{"compound": "RuWNiAl", "space_group": "#216", "system": "on the lattice of RuCoNiAl", "method": "r2SCAN", "density of electronic states g(E) within roughly 0.2 eV on either side of the Fermi level [states/eV per atom]": 0.629, "mean magnitude of the group velocity on the Fermi surface [10⁵ m/s]": 3.441, "highest spin magnetic moment among all atomic sites [Bohr magnetons]": 0.000}
{"compound": "Mn2P", "space_group": "#189", "method": "PBE", "remark": "doubtful: it includes the strain energy of another functional's geometry", "formation energy per atom [eV atom⁻¹]": -0.52}